DFT results

crystal; system; theory; remark; result
amorphous SiO2 with 4.1 Si-CH3 per nm²; etch step (*O)3Si(CH3) + HF(g) → (*O)3SiF + CH4(g) (HF replacing CH3), Si site with initial d(Si–O) = 1.62, 1.64, 1.67 Å and d(Si–C) = 1.85 Å, 1.45 nm² supercell; r2SCAN+rVV10; "this method missed its lab check on barriers; may include the release of crowding strain; one patch of a glass that a learned potential made; one site of one small amorphous model"; "reaction barrier with respect to the adsorbed reactant 1.76 eV; TS energy relative to separated reactants 1.32 eV; barrier for the reverse step, starting from the adsorbed products 3.24 eV"
β-Si3N4(0001) with mixed NH2 (6.0 per nm²) and NH (6.0 per nm²) termination; "reaction N-BCl2* + NH3 + NH3 → N-BCl(NH2)* + NH3·HCl (co-reactant's ligand exchange; following N-H* + BCl3 → N-BCl2* + HCl; the grafted B is bonded to one NH of the surface), surface cell area 1.50 nm²"; r2SCAN+rVV10; this method missed its lab check on barriers; "activation energy with respect to the adsorbed reactant 0.43 eV; transition state energy with respect to the isolated reactants -0.96 eV; ΔE‡_rev (adsorbed products) 0.59 eV"